Computed values

Within PET-OMAD-S (machine-learned potential), Sc4Sb3Se (Cmmm) is found to have a G_VRH of 40.72 GPa, an E_VRH of 102.9 GPa, a ν (Hill average) of 0.264, a longitudinal wave velocity of the polycrystalline aggregate of 4.773 km s⁻¹, a transverse sound velocity vt of the polycrystalline aggregate of 2.704 km s⁻¹ and a Debye temperature from elastic constants of 313.6 K. the Co-Al compound Co2Al3 (I4/mmm) was studied in vdW-DF-C09, where its magnetic moment equals 0.13 Bohr magnetons per atom. Within BLYP, Ag2ZnSiTe4 (I-42m) is found to have a theoretical band gap Eg of 0.15 eV. the Fe-Ir-Ga-Sn compound Fe4Ir2GaSn (P-4m2) (on the lattice of Fe4Ir2GaGe) was studied in r2SCAN meta-GGA, where its incompressibility equals 250 GPa. Within LAK, NbMo2CrN4 (niobium molybdenum chromium nitride) (P3m1) (P3m1 order with 4% unlike pairs) (remark: doubtful: it includes the strain energy of another functional's geometry) is found to have an E_rel (reference: P3m1 ordering, 9% unlike pairs) of -1.348 meV per atom. Within DFT-LDA, Co6Al5Ga3 (Pm) (Pm order with 58% unlike pairs) (remark: doubtful: it includes the strain energy of another functional's geometry) is found to have an E_rel (reference: Pm ordering, 75% unlike pairs) of 2.925 meV per atom. FeSi (P21/c) was studied in MS2, where its mean density of states in a window of roughly ±0.2 eV centred on EF equals 0.409 states/eV per atom, its spin polarization P close to the Fermi level equals -21.44 % and its maximum site-projected spin moment equals 0.990 Bohr magnetons. Within r2SCAN meta-GGA, ordered NiAl0.5In0.5 (Pmma) (+3.6% shear strain between [010] and [100]) is found to have a mean density of states in a window of roughly ±0.4 eV centred on EF of 0.437 states/eV per atom, a strain energy per atom of 3.254 meV per atom and a shearing stress (τ) of 1.911 GPa. C7H5F2NO (P21) (at 6 GPa) was studied in r2SCAN+D3(BJ) (remark: without LO-TO splitting), where its highest phonon wavenumber at q = 0 (without LO–TO splitting) equals 3308 cm-1. Within r2SCAN meta-GGA, AgCu4AuSn2 (Pmm2) is found to have a mean density of states in a window of roughly ±0.2 eV centred on EF of 0.254 states/eV per atom. Within r2SCAN-L, SrPtH4 (Immm) (+2.25% shear strain between [001] and [100]) is found to have an electron band mass of 0.31 m0. HfZrB4 (P6/mmm) (-1% biaxial strain in the (10-10) plane) was studied in r2SCAN+D3(BJ)-ATM, where its theoretical band gap Eg equals 0.00 eV. Within HSE06 hybrid DFT, Tl2SCl4Br2 (I4/mmm) is found to have a calculated density of 4.768 g/cm^3, a mean nearest-neighbor separation of 2.621 Å, a lattice parameter a of 7.132 Å, a lattice parameter c of 10.17 Å and a mean distance d_avg of the 6 nearest atoms from the S site of 2.359 Å. the Ti-W-Mn compound TiWMn (I4mm) (+1% biaxial strain in the (110) plane) was studied in mBEEF, where its V/N equals 14.0 A^3/atom. theta-Al2O3 (+2.25% shear strain between [100] and [010]) was studied in WC, where its hole effective mass (harmonic mean over directions) equals 3.797 m0, its strain energy per atom equals 1.696 meV per atom and its shearing stress (τ) equals 2.558 GPa. Nb5Pb (Cmmm) (-1% biaxial strain in the (010) plane) was studied in HSE06 hybrid DFT, where its theoretical band gap Eg equals 0.00 eV. the Ag-Co compound Ag4Co (Ibam) was studied in r2SCAN meta-GGA, where its V/N equals 16.5 A^3/atom. Fe4As3PSe4 (P1) (P1 order with 40% unlike pairs) was studied in r2SCAN meta-GGA, where its V/N equals 15.4 A^3/atom. Within r2SCAN meta-GGA, Hf2IrSi2 (hafnium iridium silicide) (P4/mbm) is found to have a V/N of 16.1 A^3/atom. Within PET-OMAD-S (machine-learned potential), Ti2TaCu6 (P6/mmm) (at 6 GPa) is found to have a V/N of 12.5 A^3/atom. the Fe-Pd-Ni compound FePd2Ni5 (I4/mmm) was studied in r2SCAN+rVV10, where its magnetic moment equals 0.88 Bohr magnetons per atom. Within HSE06 hybrid DFT, FrKMnF5 (Pmmm) (+1.8% shear strain between [001] and [100]) is found to have a maximum site-projected spin moment of 3.462 Bohr magnetons, a strain energy per atom of 0.272 meV per atom and a shearing stress (τ) of 0.221 GPa. TlAlF6 (thallium aluminum fluoride) (R-3) was studied in SevenNet-0 (machine-learned potential), where its formation enthalpy equals -2.60 eV per atom. Zr3VSi4C8 (P1) was studied in TM (remark: doubtful: it includes the strain energy of another functional's geometry), where its formation enthalpy equals -0.07 eV per atom.